Simulation summary

We ran r2SCAN on As$_{4}$MoTa$_{4}$ (I4/m) and found that its reflectivity at 450 nm is 44 %, its reflectivity at 550 nm is 50 %, its reflectivity at 633 nm is 50 % and its reflectivity at 650 nm is 51 %.